{"compound": "GaN", "system": "(Mn_Ga–P_N) defect complex, charge +2, spin 1, about C3v symmetry, nucleus: Ga with 4 N at 1.92 to 2.04 Å, 3.25 Å from the atom with the most spin, mean of 6 alike", "method": "r2SCAN on HSE06 geometries", "remark": "the isotropic part lacks core polarization; in a test radical the isotropic part was over 25% off the all-electron value", "isotropic hf interaction constant a of ⁶⁹Ga [MHz]": 25.1, "anisotropic part (A∥ − a_iso)/2 of the ⁶⁹Ga hyperfine interaction [MHz]": 1.25}
{"compound": "β-Ga2O3", "space_group": "C2/m", "system": "Mn on Ga's site, charge -1, spin 5/2, on the Ga site with 6 O at a mean 2.00 Å, about Cs symmetry, nucleus: Ga with 4 O at 1.80 to 1.87 Å, 3.27 Å from the atom with the most spin, mean of 2 alike", "method": "r2SCAN on HSE06 geometries", "remark": "the isotropic part lacks core polarization; in a test radical the isotropic part was over 25% off the all-electron value", "isotropic hf interaction constant a of ⁶⁹Ga [MHz]": 8.17, "anisotropic part (A∥ − a_iso)/2 of the ⁶⁹Ga hyperfine interaction [MHz]": 0.44}